Within r²SCAN, BBi2Ti4 in I4/m is found to have a volume of 18.5 Å³/atom.